{"formula": "Hf2TaSe6", "case": "isolated sheet, +0.8% in-plane biaxial strain", "xc": "DFT (PBE)", "work function [eV]": 4.92}
{"formula": "TeSe3", "sg": "P4/mmm, no. 123", "xc": "DFT (PBEsol)", "remark": "without LO-TO splitting", "top optical phonon [cm-1]": 167}
{"formula": "TiRuO3", "sg": "R3c, no. 161", "xc": "DFT (r2SCAN)", "volume [Å³/atom]": 10.3}
{"formula": "ScInAlN3", "sg": "I4mm, no. 107", "case": "biaxially strained by +1.5% in the (001) plane", "xc": "PET-OMat-S (machine-learned potential)", "energy relative to the unstrained cell [meV/atom]": 4.238, "mean in-plane stress, positive in tension [GPa]": 3.930}
{"formula": "HfMoO5", "sg": "Pmn21", "xc": "DFT (PBE)", "energy of formation [eV/atom]": -2.54}
{"formula": "SrHfTa2O8", "sg": "Cm, no. 8", "xc": "DFT (PBEsol)", "energy of formation [eV/atom]": -3.11}
{"formula": "AgPAsI", "sg": "Pmm2, no. 25", "xc": "PET-OMAD-S (machine-learned potential)", "remark": "doubtful: it relaxed to a cell whose proportions differ from the given one's by over 8%", "volume [Å³/atom]": 23.1}
{"formula": "LiInPCl", "sg": "R3m, no. 160", "xc": "LDA (VWN)", "calculated smallest direct gap [eV]": 1.343}
{"formula": "Pb2ZrNbO6", "sg": "R3m, no. 160", "xc": "AM05", "remark": "doubtful: it includes the strain energy of another functional's geometry", "energy relative to the P4/mmm structure [meV/atom]": -13.26}
{"formula": "GdCuSn", "sg": "P6_3mc, no. 186", "case": "uniaxial [1-100] strain of -1%", "xc": "DFT (PBE)", "net moment [μB/atom]": 2.35}
{"formula": "ScInGa2O6", "sg": "P-3m1, no. 164", "xc": "DFT (PBE)", "volume [Å³/atom]": 11.8}
{"formula": "CuAu-type PtNi", "xc": "DFT (PBEsol)", "volume [Å³/atom]": 12.7}